{"formula": "HfNiCuIn", "sg": "F-43m", "case": "Sc substituting for Hf, 1 in 8", "xc": "OFR2", "remark": "doubtful: the average over energy may be far from the value at the Fermi level itself, and can even change the other way", "N(E) within ~0.4 eV of E_F [states/eV per atom]": 0.467}